First-principles data

* otherwise H-passivated (110) surface of Si, band of the twist of SiH2 bonded to C and Si (mixed with the rock of CH3 bonded to Si; bend of SiH bonded to three Si; one mode per cell) at the reacting site after the step SiH3CH3(g) → SiH2CH3* + H* (at two bonded surface atoms (bare Si and bare Si)), 1.3 nm² cell: rev-vdW-DF2 (remark: not checked against measurements; the product may have lower forms) IR intensity per cell with the field normal to the surface 1.2 km/mol
* SiO2(101) (α-cristobalite, 4.9 single silanols/nm²), band of the O-H stretch of OH bonded to Si (2 modes per cell) at the reacting site before the step Hf-O-H* + ZrCl4 → Hf-O-ZrCl3* + HCl (earlier: HfCl4 binds at O-H and loses Cl as HCl, then H2O replaces the grafted group's Cl with OH, releasing HCl (three times)), 1.6 nm² cell: r²SCAN+rVV10 (remark: not checked against measurements) IR intensity per cell with the field normal to the surface 8.9 km/mol